Calculated properties

Crystal, System, Method, Remark, Result
"tetragonal (P42/nmc) HfO2 with La on 6.25% of the cation sites, compensating vacancies on 1.56% of the O sites and uncompensated vacancies on 1.56% of the O sites", "stress-free, one quasi-random Hf30La2O62 cell", r²SCAN, "the same calculation in r2SCAN+rVV10 missed its lab check; the tetragonal cell is distorted, and is tetragonal only on average", "average clamped static dielectric constant 32.6; minimum principal static dielectric constant (clamped, constant strain) 26.2; intermediate principal value of the clamped static dielectric tensor 31.8; largest principal static dielectric constant at fixed strain 39.7"
"strontium-doped HfO2, monoclinic P21/c polymorph, 3.12% cation-site substitution, 1.56% of O sites vacant as compensation", "polar-phase (001) in-plane lattice, ε_∥ = -1%, this phase in its lowest-energy epitaxial orientation, single quasirandom Hf31SrO63 supercell", r²SCAN, not checked against measurements, "average clamped static dielectric constant 17.3; static ε_zz at fixed strain, z along the film normal, the long axis along z and the twofold axis normal to z 15.0; mean electronic dielectric constant 4.53; minimum principal static dielectric constant (clamped, constant strain) 14.6; intermediate principal value of the clamped static dielectric tensor 18.6; largest principal static dielectric constant at fixed strain 18.9"
"P42/nmc tetragonal ZrO2, Gd on 6.25% of cation sites, compensating O vacancies on 1.56% of O sites", "polar-phase (001) in-plane lattice, ε_∥ = +2%, this phase in its lowest-energy epitaxial orientation, single quasirandom Zr30Gd2O63 supercell", DFT-LDA, "the same calculation in r2SCAN+rVV10 missed its lab check; the tetragonal cell is distorted, and is tetragonal only on average; functionals disagree widely", "average clamped static dielectric constant 52.0; out-of-plane static permittivity at fixed strain, fourfold axis in plane 38.4; minimum principal static dielectric constant (clamped, constant strain) 19.6; intermediate principal value of the clamped static dielectric tensor 31.7; largest principal static dielectric constant at fixed strain 104.6"
"t-HfO2 (space group P42/nmc) with 6.25% La on cation sites, 1.56% compensating V_O and 3.12% uncompensated V_O, each per O site", "σ = 0, single SQS configuration, Hf30La2O61", r²SCAN, "the same calculation in r2SCAN+rVV10 missed its lab check; the tetragonal cell is distorted, and is tetragonal only on average", "average clamped static dielectric constant 31.1; minimum principal static dielectric constant (clamped, constant strain) 26.1; intermediate principal value of the clamped static dielectric tensor 29.1; largest principal static dielectric constant at fixed strain 38.0"
SrTiO3 crystallized in a perovskite lattice, "epitaxial (001) film at -3% misfit strain, I4cm symmetry, a_pc ≤ b_pc, single-domain state at 0 K, strain held fixed", DFT-LDA, "the same calculation in r2SCAN+rVV10 missed its lab check; the cell is polar, so this may be a frozen ferroelectric's response; omits the quantum motion that keeps real SrTiO3 non-polar", Tr(ε_static)/3 60.9; static relative permittivity along the film normal 47.9; ε_s along a 67.4; static ε_r along b 67.4; static k value in the c direction 47.9
"polar orthorhombic (Pca21) ZrO2 with Gd on 6.25% of the cation sites, Ge on 3.12% of the cation sites and compensating vacancies on 1.56% of the O sites", "stress-free, one quasi-random Zr29Gd2GeO63 cell", r²SCAN, -, "average clamped static dielectric constant 28.0; static dielectric constant along the long a axis at fixed strain 22.1; ε_22^S (static) 29.0; low-frequency dielectric constant along [001], the polar axis, at constant strain 32.8"
perovskite SrTiO3 with 1 Sr vacancy and 1 O vacancy in 4 formula units, "lowest arrangement found, stress-free, space group P1, pseudocubic axes a ≤ b ≤ c, single domain at 0 K and fixed strain", r2SCAN+rVV10 with PBEsol's Born charges and ε∞, "this method missed its lab check; functionals disagree over twofold along one direction; functionals disagree on whether it's polar; the cell is polar, so this may be a frozen ferroelectric's response; omits the quantum motion that keeps real SrTiO3 non-polar", Tr(ε_static)/3 40.3; ε_s along a 36.5; static ε_r along b 64.5; static k value in the c direction 19.8
polar Pca2₁ HfO2 with anion-site N at 3.12% and charge-compensating O vacancies at 1.56% of the O sites, "(001) epilayer, biaxial strain ε_∥ = +2%, cell contents Hf32O61N2", DFT-LDA, not checked against measurements, "average clamped static dielectric constant 22.9; out-of-plane static relative permittivity of the film, strain-clamped 22.7; mean electronic dielectric constant 5.23; static dielectric constant along the long a axis at fixed strain 20.6; ε_22^S (static) 25.4; low-frequency dielectric constant along [001], the polar axis, at constant strain 22.7"